Calculated properties

When gaseous BBr3(NHMe2) is calculated with PBE0-D3(BJ), the dipole moment is 6.40 D, the energy of the highest occupied molecular orbital is -7.28 eV, the calculated E_LUMO − E_HOMO is 6.59 eV, the ZPE is 272.5 kJ/mol, the standard entropy S° at 298 K is 420 J/(mol K) and the harmonic wavenumber of the most intense infrared absorption is 705 1/cm. When gaseous Sr(tfac)2 (tfac: trifluoroacetylacetonato) is calculated with PBE0-D3(BJ), the dipole moment is 3.94 D, the energy of the highest occupied molecular orbital is -7.14 eV, the calculated E_LUMO − E_HOMO is 5.15 eV, the ZPE is 467.8 kJ/mol, the standard entropy S° at 298 K is 677 J/(mol K) and the harmonic wavenumber of the most intense infrared absorption is 1683 1/cm. We ran PBE0-D3(BJ) on gaseous Si(OMe)4 and found that its dipole moment is 0.00 D, its energy of the highest occupied molecular orbital is -8.13 eV, its calculated E_LUMO − E_HOMO is 7.99 eV, its ZPE is 451.4 kJ/mol, its standard entropy S° at 298 K is 476 J/(mol K) and its harmonic wavenumber of the most intense infrared absorption is 1152 1/cm. We ran scalar-relativistic r2SCAN on an isolated neutral Tc–Ag atom pair (lowest-energy state found, μ > 0 for Ag(δ+) polarity) and found that its μ(R = 0.35 Å) is -4.60 D, its μ(R = 0.4 Å) is -1.89 D, its μ(R = 0.45 Å) is -1.60 D, its μ(R = 0.5 Å) is -2.53 D, its μ(R = 0.6 Å) is -3.35 D and its μ(R = 0.7 Å) is -3.33 D. When gaseous V(NHtBu)4 is calculated with PBE0-D3(BJ), the dipole moment is 0.25 D, the energy of the highest occupied molecular orbital is -5.83 eV, the calculated E_LUMO − E_HOMO is 5.05 eV, the ZPE is 1448.8 kJ/mol, the standard entropy S° at 298 K is 773 J/(mol K) and the harmonic wavenumber of the most intense infrared absorption is 1254 1/cm. We ran ωB97M-V without VV10//ωB97X-D3(BJ) on gaseous TaFCl (name: chlorofluorotantalum) (remark: a ground state's spin is unsure) and found that its dipole moment is 0.26 D. When gaseous cyclo[CHCHCHCHCHCHCHCH] is calculated with PBE0-D3(BJ), the electric dipole moment is 0.00 D, the HOMO level is -6.20 eV, the calculated frontier orbital energy gap is 4.84 eV, the zero-point energy is 349.4 kJ/mol and the standard entropy S° at 298 K is 324 J/(mol K). We ran PBE0-D3(BJ) on gaseous RhF6 and found that its electric dipole moment is 0.00 D, its HOMO level is -12.22 eV, its calculated frontier orbital energy gap is 4.05 eV, its zero-point energy is 39.0 kJ/mol and its standard entropy S° at 298 K is 351 J/(mol K). We ran ωB97M-V without VV10//ωB97X-D3(BJ) on gaseous GeClBr3 (name: tribromochlorogermane) and found that its dipole moment is 0.33 D. When gaseous Al(C14H26N3)(Et)2 (C14H26N3 has SMILES CC(C)(C)NCc1ccc(CNC(C)(C)C)[n-]1) (from the crystal with space group P21/c, 4 formula units per primitive cell) is calculated with rev-vdW-DF2, the dipole moment is 1.83 D, the mean Al-N bond length is 2.140 Å and the mean Al-C bond length is 1.994 Å. We ran scalar-relativistic r2SCAN on an isolated neutral Zr–Pd atom pair (lowest-energy state found, μ > 0 for Pd(δ+) polarity) and found that its μ(R = 2.2 Å) is -2.63 D. We ran PBE0-D3(BJ) on gaseous AuMe(py) (py: pyridine) and found that its dipole moment is 6.99 D, its energy of the highest occupied molecular orbital is -6.17 eV, its calculated E_LUMO − E_HOMO is 4.31 eV, its ZPE is 333.3 kJ/mol, its standard entropy S° at 298 K is 395 J/(mol K) and its harmonic wavenumber of the most intense infrared absorption is 3026 1/cm.